DFT results

| Crystal | System | Method | Remark | Result |
|---|---|---|---|---|
| CH2CC* dissociation into CH2C* and C* on Ru(0001) | - | rev-vdW-DF2 | this method missed its lab check | transition-state energy relative to the adsorbed reactant 1.02 eV |
| the reaction (CH3)3CNH2* → CH3C(CH2)(CH3)NH2* + H* on Mo(110) | - | r2SCAN+rVV10//rev-vdW-DF2 | the same calculation in rev-vdW-DF2 missed its lab check | transition-state energy relative to the adsorbed reactant 0.66 eV; ETS − E(gas-phase reactant) -0.83 eV |
| reaction TiCpCl2* → TiCpCl* + Cl* on N/Ti-terminated TiN(100) | - | rev-vdW-DF2 | this method missed its lab check | transition-state energy relative to the adsorbed reactant 0.83 eV |
| the reaction TiF4* → TiF3* + F* on Si-terminated C54-TiSi2(111) precovered with 8.8 Si per nm² | 1.36 nm² cell | optB88-vdW//rev-vdW-DF2 | the same calculation in rev-vdW-DF2 missed its lab check on clean surfaces' barriers; DFT didn't follow the whole path; the saddle is mainly another motion than the bond's breaking | transition-state energy relative to the adsorbed reactant 0.53 eV; reverse reaction barrier with respect to separately adsorbed products 0.52 eV; ETS − E(gas-phase reactant) 0.18 eV; difference in gas-referenced transition-state energy between the covered and clean surfaces (covered − clean) 0.36 eV |
| elementary step Al(CH3CH(CH3)O)I2* → Al(CH3CH(CH3)O)I* + I* over γ-TiAl(110) with Al termination | - | rev-vdW-DF2 | this method missed its lab check; the top lies below the separated reactants or products | transition-state energy relative to the adsorbed reactant 0.10 eV; ETS − E(gas-phase reactant) -2.73 eV |
| the reaction Al(acac)I* → AlI* + acac* on Al-terminated θ-CuAl2(001) | acac: acetylacetonate | rev-vdW-DF2 | this method missed its lab check; the surface itself rearranges | transition-state energy relative to the adsorbed reactant 1.05 eV |
| elementary step CHNH* + * → CH* + NH* on Al-terminated RuAl(100) | - | r2SCAN+rVV10//rev-vdW-DF2 | the same calculation in rev-vdW-DF2 missed its lab check | transition-state energy relative to the adsorbed reactant 1.32 eV |
| Al(CH3CH(CH2)CH3)Cl2* → AlCl2* + CH3CH(CH2)CH3* on the Al-terminated Al3Ti(110) surface | - | RPBE//rev-vdW-DF2 | the saddle has no imaginary mode on a rigid slab | transition-state energy relative to the adsorbed reactant 0.52 eV; ETS − E(gas-phase reactant) -0.24 eV |